Computed values

(111) surface of aluminum, initially bare, with 3.6 oxygen atoms added per square nanometer, recoil ejection of O from the surface, outermost O atom with 3 O-Al bonds to the surface, recoil along the outward surface normal, 0.83 nm² cell, 0 K by r²SCAN -> ⟨d(O-Al)⟩ to the surface before the kick 1.82 Å, Bader partial charge on the recoil oxygen atom before it is kicked -1.74 e, mean Bader charge on the bonded Al neighbors before the kick 1.12 e